First-principles data

According to optB88-vdW//r²SCAN+rVV10, the reaction O-H* + Mo(NtBu)2(NMe2)2 → O-Mo(NtBu)2(NMe2)* + HNMe2 (Mo(NtBu)2(NMe2)2 = bis(tert-butylimido)bis(dimethylamido)molybdenum) at a full inhibitor layer of (dimethylamino)trimethylsilane (bound by SiMe3(NMe2) + H* → SiC3H9* + C2H7N; 2.7 per nm²), less one molecule per cell, on a-Al₂O₃ slab with 7.2 surface OH per nm² (1.11 nm² surface unit cell) (remark: not checked against measurements; a surface atom is drawn up, over an unknown barrier; one patch of a glass that a learned potential made; the slab has a lower form) has a ΔE_rxn (separated reactants → adsorbed products) of -1.35 eV and a reaction energy between isolated reactants and isolated products of -1.02 eV. At the PBE0-D3(BJ)//ωB97X-D3(BJ) level, the gas-phase dissociation GaMeF → GaMe + F (remark: not checked against measurements) shows a bond dissociation energy at 0 K of 4.01 eV. At the PBE0-D3(BJ)//ωB97X-D3(BJ) level, the gas-phase dissociative electron attachment e⁻ + IrCp(thf) → Ir(thf) + Cp⁻ (thf: tetrahydrofuran) (remark: not checked against measurements; includes a large, rough spin-orbit shift; a ground state's spin is unsure) shows a thermodynamic threshold energy at 0 K of 1.85 eV. According to HISS, one F atom replacing one O atom in amorphous In-Ga-Zn oxide (In:Ga:Zn atomic ratio 3:2:1) (O site, original bond lengths Ga–O 1.88 Å, Zn–O 1.98 Å, In–O 2.36 and 2.58 Å) (remark: a learned potential made the glass; not checked against measurements; one site in one model; includes a lasting rearrangement of the glass) has a (−/+) charge transition level below the CBM of -0.33 eV.